hydroxylated monoclinic HfO2(-111), with 2.3 terminal OH and 2.3 bridging OH per nm², band of the O-H stretch of hydrogen-bonded OH bonded to two Hf (the higher in wavenumber of 2 such; one mode per cell) at the reacting site after the step O-H* + O-Hf(OH)3* → (O)2Hf(OH)2* + H2O (earlier: HfCl4 binds at O-H and loses Cl as HCl, then H2O replaces the grafted group's Cl with OH, releasing HCl (three times)), 1.3 nm² cell
functional: rev-vdW-DF2
remark: not checked against measurements; the product may have lower forms
infrared intensity (per cell, field normal to the surface): 14 km/mol